| crystal | space group | lab value | functional | remark | result |
|---|---|---|---|---|---|
| Ti3Ir2Pd | P4/mmm | - | DFT-r2SCAN | - | elastic stiffness constant C11 337 GPa; elastic stiffness constant C12 104 GPa; elastic stiffness constant C13 173 GPa; elastic stiffness constant C33 279 GPa; elastic stiffness constant C44 85.0 GPa; elastic stiffness constant C66 62.1 GPa |
| Sr2Ni3PdSn4 | P-4m2 | - | DFT-r2SCAN | - | distance between the nearest nickel and tin atoms 2.58 angstrom; distance between the nearest palladium and tin atoms 2.63 angstrom; distance between the nearest strontium and nickel atoms 3.41 angstrom |
| Ru3Sn7 | Im-3m | - | DFT-r2SCAN | metallic, and in good metals electrons carry most of the heat | bulk/shear modulus ratio 3.53; longitudinal elastic wave velocity (v_l) 4.27 km s⁻¹; transverse sound velocity 1.94 km s⁻¹; average elastic wave velocity v_m 2.18 km s⁻¹; θ_Debye 236 K; κ_ph,min 0.60 W m-1 K-1 |
| VCrMnRu | F-43m | - | DFT-r2SCAN | - | ε″ (interband, 3 eV) 30; ε″ (interband, 5 eV) 11 |
| Ca3Au3Ga8 | C2/m | - | DFT-r2SCAN | - | unscreened Drude ħω_p 4.10 eV; minimum unscreened ħω_p over polarizations 3.53 eV; lowest plasmon energy 13.33 eV; negative of the ratio of the real to the imaginary part of the permittivity at 633 nm 0.46; fraction of incident sunlight absorbed by an opaque specimen 33 %; visible light transmittance of a 10 nm film 21 % |
| SrAs2Se4 | P1 | - | r²SCAN+rVV10 shifted to the HSE06 gap | - | calculated absorption edge offset above E_g 0.20 eV; absorption threshold for vertical transitions at α = 10 μm⁻¹ 2.28 eV; α at 589 nm (direct transitions only) 7.1 per μm; limiting efficiency of a 0.5-micrometre-thick solar cell based on the direct absorption spectrum 24.5 % |
| Ni2Ge | P21/m | - | DFT-r2SCAN | - | density of states at the Fermi level 0.35 per eV per atom |
| Ba2PtZn7 | P-4m2 | - | DFT-r2SCAN | - | density of states at the Fermi level 0.58 per eV per atom |
| CaAu2Ge | Pnma | - | DFT-r2SCAN | - | distance between the nearest gold and germanium atoms 2.60 angstrom; distance between the nearest calcium and gold atoms 3.08 angstrom |
| DyNiIn2 | Cmcm | - | DFT-r2SCAN | - | modulus of rigidity 46.0 GPa; modulus of elasticity 118 GPa; ν 0.28; ρ 9.16 g cm⁻³; inverse volume compressibility 90.3 GPa; universal anisotropy 0.94 |
| AgCu5Cl12 | P-1 | - | r²SCAN+U+rVV10 | - | V/N 21.3 Å3/atom |
| ScRuSi2 | Pnma | - | DFT-r2SCAN | - | density of states at the Fermi level 0.51 per eV per atom |
| Ca4RhCuZn2 | P-6m2 | - | r²SCAN+rVV10 | - | mean Ca Bader volume 23.6 Å³; mean Rh Bader volume 36.6 Å³; mean Cu Bader volume 28.6 Å³; mean Zn Bader volume 30.5 Å³ |
| RbLaSiTe4 | P21/m | - | r²SCAN + spin-orbit coupling | - | spin splitting ΔE_VB 0.00 meV; valence-band spin-splitting constant 0.00 eV Å; spin-orbit-induced spin splitting in the conduction band 0.00 meV; SOC-induced spin-splitting parameter α (conduction band) 0.00 eV Å |
| BaAl4Te7 | Pmn21 | - | r²SCAN + spin-orbit coupling | - | spin splitting ΔE_VB 0.00 meV; valence-band spin-splitting constant 0.12 eV Å; spin-orbit-induced spin splitting in the conduction band 0.00 meV; SOC-induced spin-splitting parameter α (conduction band) 0.18 eV Å |
| K3PbPu3S8 | R-3m | - | r²SCAN+rVV10 | - | net magnetization 0.30 Bohr magnetons per atom |
| CuNi2Mn3(PO4)6 | P1 | - | r²SCAN+U | - | mean Cu Bader volume 8.4 Å³; mean Ni Bader volume 10.1 Å³; mean Mn Bader volume 6.6 Å³; mean P Bader volume 2.8 Å³; mean O Bader volume 14.3 Å³ |
| SrCa3Sn4O12 | Pm | - | DFT-r2SCAN | - | bulk/shear modulus ratio 1.88; longitudinal elastic wave velocity (v_l) 6.99 km s⁻¹; transverse sound velocity 3.90 km s⁻¹; average elastic wave velocity v_m 4.34 km s⁻¹; θ_Debye 555 K; κ_ph,min 1.5 W m-1 K-1 |
| silver(II) fluorosulfate (AgS2O6F2) | P21/c | - | r²SCAN shifted to the HSE06 gap | - | calculated absorption edge offset above E_g 0.34 eV; absorption threshold for vertical transitions at α = 10 μm⁻¹ 2.49 eV; α at 589 nm (direct transitions only) 0.00 per μm; limiting efficiency of a 0.5-micrometre-thick solar cell based on the direct absorption spectrum 13.0 % |
| Hg4CdTeSe4 | I-4m2 | - | r²SCAN+rVV10 | - | density of states at the Fermi level 0.006 per eV per atom |
| PtAuSn4 | P4/mmm | - | DFT-r2SCAN | - | elastic stiffness constant C11 103 GPa; elastic stiffness constant C12 88.6 GPa; elastic stiffness constant C13 70.4 GPa; elastic stiffness constant C33 116 GPa; elastic stiffness constant C44 6.6 GPa; elastic stiffness constant C66 23.6 GPa |
| BaCaMg2Rh | P4/mmm | - | DFT-r2SCAN | - | volume dependence of the magnetic moment, ∂ln m/∂ln V -0.42; inverse volume compressibility 36.3 GPa |
| MgPt2Zn6 | C2/m | - | DFT-r2SCAN | - | calculated band-gap energy 0.00 eV |
| KScIn2Br6 | R-3 | - | r²SCAN+rVV10 | - | V/N 34.1 Å3/atom |
| KMgMoF6 | Imma | - | r²SCAN+U | - | number of electrons in occupied 3p states per K atom 6.0; occupied K 3p band center relative to the valence band maximum -13.09 eV; number of electrons in occupied 4d states per Mo atom 3.8; occupied Mo 4d band center relative to the valence band maximum -2.70 eV; number of electrons in occupied 2p states per F atom 5.7; occupied F 2p band center relative to the valence band maximum -4.40 eV |
| Sc3InO | Pm-3m | - | DFT-r2SCAN | - | modulus of rigidity 68.2 GPa; modulus of elasticity 168 GPa; ν 0.23; ρ 5.06 g cm⁻³; inverse volume compressibility 106 GPa; universal anisotropy 0.04 |
| MnAu5Bi | P4/mmm | - | DFT-r2SCAN | - | average net Bader charge per Mn atom 1.10 e; average net Bader charge per Au atom -0.34 e; average net Bader charge per Bi atom 0.62 e |
| CaPtAl | Pnma | - | DFT-r2SCAN | - | elastic stiffness constant C44 57.9 GPa; elastic stiffness constant C55 35.9 GPa; elastic stiffness constant C66 30.5 GPa |
| Ce2YbPdPt2Sn3 | Amm2 | - | DFT-r2SCAN | - | density of states at the Fermi level 1.06 per eV per atom |
| Zr3NbAl2C2 | P3m1 | - | DFT-r2SCAN | metallic, and in good metals electrons carry most of the heat | electronic thermal conductivity from the Wiedemann–Franz law at room temperature 19 W m-1 K-1; bulk/shear modulus ratio 1.40; longitudinal elastic wave velocity (v_l) 7.06 km s⁻¹; transverse sound velocity 4.27 km s⁻¹; average elastic wave velocity v_m 4.72 km s⁻¹; θ_Debye 551 K; κ_ph,min 1.3 W m-1 K-1 |
| AcMgReO6 | P312 | - | DFT-r2SCAN | - | electron effective mass in the ab plane 1.4 mₑ; electron mass parallel to the c-axis 1.2 mₑ |
| manganese telluride (MnTe) | Pnma | MnTe (NiAs type, P63/mmc): band gap 1.3 eV | DFT-HSE06 | - | calculated band-gap energy 2.78 eV |